DFT results

According to PBEsol on HSE06 geometries, Be on Si's site next to P on C's site in 4H-SiC (P63mc) (4H polytype, charge 0, spin 1/2, on the hexagonal site of Si and the quasi-cubic site of C, about C1 symmetry) has a net spin on all the Be atoms of 0.05 electrons, a net spin on all the C atoms of 0.65 electrons, a net spin on all the P atoms of 0.18 electrons and a net spin on all the Si atoms of 0.12 electrons.

According to PBEsol on HSE06 geometries, Si on a lattice site next to Be on a lattice site in diamond (C) (charge state -1, total spin 1/2, approximate point group C3v) has a net spin on all the Be atoms of 0.22 electrons, a net spin on all the C atoms of 0.52 electrons and a net spin on all the Si atoms of 0.26 electrons.